DFT results

- ordered AlSb0.25P0.75 in P-43m: PET-MAD-S 1.6+D3(BJ) (machine-learned potential) energy of mixing ΔE_mix (reference states: AlP and AlSb, both in space group F-43m) 70.89 meV atom⁻¹